Computed values

Al4NiZn [I4/mcm], spin-orbit: if heavy by r²SCAN => Allen-Dynes logarithmic average frequency ω_ln (r2SCAN, any SOC correction included) 21.4 meV, clean-limit London penetration depth (r2SCAN, with any spin-orbit correction) 46 nm, coherence length ξ of the defect-free superconductor from r2SCAN, with any correction for spin-orbit interaction 2563 nm, λ_ep⟨(ħω)²⟩ in r²SCAN, including any correction for spin–orbit coupling 272 meV²
AsIn3Se2 [I4/mmm], spin-orbit: if heavy by r²SCAN => Allen-Dynes logarithmic average frequency ω_ln (r2SCAN, any SOC correction included) 12.0 meV, clean-limit London penetration depth (r2SCAN, with any spin-orbit correction) 42 nm, coherence length ξ of the defect-free superconductor from r2SCAN, with any correction for spin-orbit interaction 510 nm, r2SCAN pairing gap variation over the Fermi surface, with spin-orbit correction if any 42 %, λ_ep⟨(ħω)²⟩ in r²SCAN, including any correction for spin–orbit coupling 100 meV², thermodynamic critical field H_c at 0 K 12 mT
BaPd2In3 [P6/mmm], spin-orbit: if heavy by r²SCAN => Allen-Dynes logarithmic average frequency ω_ln (r2SCAN, any SOC correction included) 7.0 meV, clean-limit London penetration depth (r2SCAN, with any spin-orbit correction) 46 nm, coherence length ξ of the defect-free superconductor from r2SCAN, with any correction for spin-orbit interaction 168 nm, r2SCAN pairing gap variation over the Fermi surface, with spin-orbit correction if any 77 %, λ_ep⟨(ħω)²⟩ in r²SCAN, including any correction for spin–orbit coupling 62 meV²
ZrAsSe [P4/nmm], spin-orbit: if heavy by r²SCAN => Allen-Dynes logarithmic average frequency ω_ln (r2SCAN, any SOC correction included) 15.4 meV, clean-limit London penetration depth (r2SCAN, with any spin-orbit correction) 51 nm, coherence length ξ of the defect-free superconductor from r2SCAN, with any correction for spin-orbit interaction 367 nm, r2SCAN pairing gap variation over the Fermi surface, with spin-orbit correction if any 47 %, λ_ep⟨(ħω)²⟩ in r²SCAN, including any correction for spin–orbit coupling 173 meV²
In3ZnZr2 [I-4m2], spin-orbit: if heavy by r²SCAN => Allen-Dynes logarithmic average frequency ω_ln (r2SCAN, any SOC correction included) 14.2 meV, twice the first moment of the Eliashberg function α²F(ω) 71.7 meV²
Al2Ge3La2 [R-3m], spin-orbit: if heavy by r²SCAN => Allen-Dynes logarithmic average frequency ω_ln (r2SCAN, any SOC correction included) 15.3 meV, λ_ep⟨(ħω)²⟩ in r²SCAN, including any correction for spin–orbit coupling 67 meV²
Sc2RhIn [Fm-3m], spin-orbit: if heavy by r²SCAN => Allen-Dynes logarithmic average frequency ω_ln (r2SCAN, any SOC correction included) 6.2 meV, clean-limit London penetration depth (r2SCAN, with any spin-orbit correction) 55 nm, coherence length ξ of the defect-free superconductor from r2SCAN, with any correction for spin-orbit interaction 146 nm, r2SCAN pairing gap variation over the Fermi surface, with spin-orbit correction if any 22 %, twice the first moment of the Eliashberg function α²F(ω) 84.3 meV²
Zr2Mo2C3 [C2/m], spin-orbit: if heavy by r²SCAN => Allen-Dynes logarithmic average frequency ω_ln (r2SCAN, any SOC correction included) 27.9 meV, λ_L (clean limit) 60 nm, coherence length ξ of the defect-free superconductor from r2SCAN, with any correction for spin-orbit interaction 210 nm, r2SCAN pairing gap variation over the Fermi surface, with spin-orbit correction if any 38 %, λ_ep⟨(ħω)²⟩ in r²SCAN, including any correction for spin–orbit coupling 834 meV²
Al3V2 [P4/m], spin-orbit: if heavy by r²SCAN => Allen-Dynes logarithmic average frequency ω_ln (r2SCAN, any SOC correction included) 24.0 meV, clean-limit London penetration depth (r2SCAN, with any spin-orbit correction) 67 nm, coherence length ξ of the defect-free superconductor from r2SCAN, with any correction for spin-orbit interaction 289 nm, r2SCAN pairing gap variation over the Fermi surface, with spin-orbit correction if any 44 %, λ_ep⟨(ħω)²⟩ in r²SCAN, including any correction for spin–orbit coupling 347 meV²
In4LiZr3 [I4/mmm], spin-orbit: if heavy by r²SCAN => Allen-Dynes logarithmic average frequency ω_ln (r2SCAN, any SOC correction included) 13.7 meV, λ_ep⟨(ħω)²⟩ in r²SCAN, including any correction for spin–orbit coupling 78 meV²
N4Sc4Zr [Cm], spin-orbit: if heavy by r²SCAN => Allen-Dynes logarithmic average frequency ω_ln (r2SCAN, any SOC correction included) 40.0 meV, clean-limit London penetration depth (r2SCAN, with any spin-orbit correction) 61 nm, coherence length ξ of the defect-free superconductor from r2SCAN, with any correction for spin-orbit interaction 3585 nm, λ_ep⟨(ħω)²⟩ in r²SCAN, including any correction for spin–orbit coupling 703 meV²
N2OTi6 [Pnnm], spin-orbit: if heavy by r²SCAN => Allen-Dynes logarithmic average frequency ω_ln (r2SCAN, any SOC correction included) 33.2 meV, λ_ep⟨(ħω)²⟩ in r²SCAN, including any correction for spin–orbit coupling 458 meV²
AlOSc3 [Pm-3m], spin-orbit: if heavy by r²SCAN => Allen-Dynes logarithmic average frequency ω_ln (r2SCAN, any SOC correction included) 25.2 meV, clean-limit London penetration depth (r2SCAN, with any spin-orbit correction) 63 nm, coherence length ξ of the defect-free superconductor from r2SCAN, with any correction for spin-orbit interaction 684 nm, λ_ep⟨(ħω)²⟩ in r²SCAN, including any correction for spin–orbit coupling 368 meV²
Rb2Ag2Zn [Immm], spin-orbit: if heavy by r²SCAN => Allen-Dynes logarithmic average frequency ω_ln (r2SCAN, any SOC correction included) 6.7 meV, clean-limit London penetration depth (r2SCAN, with any spin-orbit correction) 53 nm, coherence length ξ of the defect-free superconductor from r2SCAN, with any correction for spin-orbit interaction 2966 nm, λ_ep⟨(ħω)²⟩ in r²SCAN, including any correction for spin–orbit coupling 29 meV², thermodynamic critical field H_c at 0 K 2 mT
CuGa3Li4 [R3m], spin-orbit: if heavy by r²SCAN => Allen-Dynes logarithmic average frequency ω_ln (r2SCAN, any SOC correction included) 18.5 meV, clean-limit London penetration depth (r2SCAN, with any spin-orbit correction) 35 nm, coherence length ξ of the defect-free superconductor from r2SCAN, with any correction for spin-orbit interaction 6126 nm, λ_ep⟨(ħω)²⟩ in r²SCAN, including any correction for spin–orbit coupling 234 meV²
TiNb2C2 [R-3m], spin-orbit: if heavy by r²SCAN => Allen-Dynes logarithmic average frequency ω_ln (r2SCAN, any SOC correction included) 31.4 meV, λ_ep⟨(ħω)²⟩ in r²SCAN, including any correction for spin–orbit coupling 459 meV²
Ti3C2N [P-3m1], spin-orbit: if heavy by r²SCAN => Allen-Dynes logarithmic average frequency ω_ln (r2SCAN, any SOC correction included) 45.8 meV, λ_ep⟨(ħω)²⟩ in r²SCAN, including any correction for spin–orbit coupling 945 meV², thermodynamic critical field H_c at 0 K 0 mT
ordered Rb0.25Na0.75Ag2 [P3m1], spin-orbit: if heavy by r²SCAN => Allen-Dynes logarithmic average frequency ω_ln (r2SCAN, any SOC correction included) 8.8 meV, twice the first moment of the Eliashberg function α²F(ω) 25.9 meV²
AgIn2Mg [P4/mmm], spin-orbit: if heavy by r²SCAN => Allen-Dynes logarithmic average frequency ω_ln (r2SCAN, any SOC correction included) 7.7 meV, clean-limit London penetration depth (r2SCAN, with any spin-orbit correction) 27 nm, coherence length ξ of the defect-free superconductor from r2SCAN, with any correction for spin-orbit interaction 1357 nm, twice the first moment of the Eliashberg function α²F(ω) 69 meV²
N5Sc8 [R-3m], spin-orbit: if heavy by r²SCAN => Allen-Dynes logarithmic average frequency ω_ln (r2SCAN, any SOC correction included) 37.0 meV, λ_ep⟨(ħω)²⟩ in r²SCAN, including any correction for spin–orbit coupling 485 meV²
CGeTi2 MAX phase, spin-orbit: if heavy by r²SCAN => Allen-Dynes logarithmic average frequency ω_ln (r2SCAN, any SOC correction included) 24.6 meV, clean-limit London penetration depth (r2SCAN, with any spin-orbit correction) 49 nm, coherence length ξ of the defect-free superconductor from r2SCAN, with any correction for spin-orbit interaction 2860 nm, λ_ep⟨(ħω)²⟩ in r²SCAN, including any correction for spin–orbit coupling 466 meV²
Ni2PdZr2 [Immm], spin-orbit: if heavy by r²SCAN => Allen-Dynes logarithmic average frequency ω_ln (r2SCAN, any SOC correction included) 11.1 meV, clean-limit London penetration depth (r2SCAN, with any spin-orbit correction) 74 nm, coherence length ξ of the defect-free superconductor from r2SCAN, with any correction for spin-orbit interaction 71 nm, r2SCAN pairing gap variation over the Fermi surface, with spin-orbit correction if any 45 %, λ_ep⟨(ħω)²⟩ in r²SCAN, including any correction for spin–orbit coupling 159 meV²
C3Ti2V [P-3m1], spin-orbit: if heavy by r²SCAN => Allen-Dynes logarithmic average frequency ω_ln (r2SCAN, any SOC correction included) 38.4 meV, clean-limit London penetration depth (r2SCAN, with any spin-orbit correction) 58 nm, coherence length ξ of the defect-free superconductor from r2SCAN, with any correction for spin-orbit interaction 123 nm, r2SCAN pairing gap variation over the Fermi surface, with spin-orbit correction if any 62 %, λ_ep⟨(ħω)²⟩ in r²SCAN, including any correction for spin–orbit coupling 1256 meV², thermodynamic critical field H_c at 0 K 36 mT